{"formula": "rhombohedral Ca2 In2 Te3", "sg": "R-3m, #166", "xc": "r²SCAN", "enthalpy of formation [eV/atom]": -1.20}
{"formula": "hexagonal Sc4 Zr5", "sg": "P6/mmm, #191", "xc": "r²SCAN", "rms electron velocity at the Fermi level [10⁵ m/s]": 2.34, "intraband plasma frequency for a-axis polarisation [eV]": 2.20, "unscreened plasma frequency along b [eV]": 2.20, "ωp,c [eV]": 2.13}